First-principles data

a CoFe(11-20) slab (P-6m2) (slab thickness = 7.5 Å) was studied in r²SCAN (remark: doubtful: it includes the strain energy of another functional's geometry), where its surface energy equals 1.68 J m⁻². Within LDA, a Te(111) slab (Pm-3m) (slab thickness = 7.3 Å) is found to have a surface energy of 0.73 J m⁻². Within PBE, a K₂Sb₂HfS₆(10-10) slab (P-3) (slab thickness = 11.7 Å) (remark: doubtful: it includes the strain energy of another functional's geometry) is found to have a surface energy of 0.38 J m⁻². Within LDA, a beta-FeB(001) slab (slab thickness = 8.0 Å) (remark: doubtful: it includes the strain energy of another functional's geometry) is found to have a surface energy of 3.51 J m⁻². an Al₃As₂Sb(11-20) slab (P3m1) (slab thickness = 4.1 Å) was studied in PET-OMat-S (machine-learned potential), where its surface energy equals 0.49 J m⁻². Within PBEsol, a bcc Tl(111) slab (slab thickness = 5.7 Å) (remark: doubtful: it includes the strain energy of another functional's geometry) is found to have a surface energy of 0.41 J m⁻². In experiments on Tl (phase not stated), the mean surface energy is 0.56 J/m² (553 K). a 4H-Ag(0001) slab (P6₃/mmc) (slab thickness = 4.7 Å) was studied in PET-MAD-S 1.6 (machine-learned potential), where its surface energy equals 0.92 J m⁻². In experiments on Ag (Fm-3m), the mean surface energy is 1.14 J/m². a L12 Ni₃Pt(111) slab (Pm-3m) (slab thickness = 8.3 Å) was studied in PET-OMat-S (machine-learned potential), where its surface energy equals 1.83 J m⁻². a ullmannite NiSbS(001) slab (slab thickness = 11.7 Å) was studied in MACE-MPA-0 (machine-learned potential), where its surface energy equals 0.52 J m⁻². Within PET-OMat-S (machine-learned potential), a Co(110) slab (Fm-3m) (slab thickness = 6.2 Å) is found to have a surface energy of 2.51 J m⁻². As measured, Co (Fm-3m) has a mean surface energy of 1.95 J/m² (solid at melting point). Within SevenNet-0 (machine-learned potential), an In₂AlSb₃(100) slab (I-4m2) (slab thickness = 6.8 Å) is found to have a surface energy of 0.34 J m⁻². a Zn₅Se₄Te(100) slab (I-4m2) (slab thickness = 4.1 Å) was studied in PBE, where its surface energy equals 0.22 J m⁻². The (010) surface of AlTaN2O (Cc) (9.2 Å film) was studied in MACE-MPA-0+D3(BJ) (machine-learned potential), where its surface energy equals 1.61 J m⁻². a ζ-Fe2N-type W₂C(001) slab (slab thickness = 5.2 Å) was studied in PBEsol, where its surface energy equals 3.51 J m⁻². Within SevenNet-0 (machine-learned potential), the (010) surface of Li2GaAlO4 (C2/m) (7.1 Å film) is found to have a surface energy of 1.60 J m⁻². Within r²SCAN, the (010) surface of TaVP2 (Imm2) (8.2 Å film) (remark: doubtful: it includes the strain energy of another functional's geometry) is found to have a surface energy of 2.82 J m⁻². a BaCaF₄(11-20) slab (R-3m) (slab thickness = 6.2 Å) was studied in PW91 (remark: doubtful: it includes the strain energy of another functional's geometry), where its surface energy equals 0.38 J m⁻². Within MACE-MPA-0 (machine-learned potential), a Pd₄S(100) slab (P-42₁c) (slab thickness = 5.1 Å) is found to have a surface energy of 0.86 J m⁻². Within PET-OMat-S (machine-learned potential), a TiCrS₂(10-10) slab (P-3m1) (slab thickness = 8.8 Å) is found to have a surface energy of 0.61 J m⁻². The (11-20) surface of WSiC2 (P3m1) (9.3 Å film) was studied in PBE (remark: doubtful: it includes the strain energy of another functional's geometry), where its surface energy equals 2.10 J m⁻². Within LDA, the (110) surface plane of zircon (ZrSiO₄) (slab thickness = 4.6 Å) is found to have a surface energy of 1.54 J m⁻². Within PBEsol, a TaNbC₂(11-20) slab (P-6m2) (slab thickness = 3.7 Å) is found to have a surface energy of 2.36 J m⁻². Within LDA, a Pb₂TeS(11-20) slab (R-3m) (slab thickness = 10.9 Å) (remark: doubtful: it includes the strain energy of another functional's geometry) is found to have a surface energy of 0.56 J m⁻². a ThSi2-type BaGe₂(110) slab (slab thickness = 8.3 Å) was studied in PET-OMat-S (machine-learned potential), where its surface energy equals 0.45 J m⁻².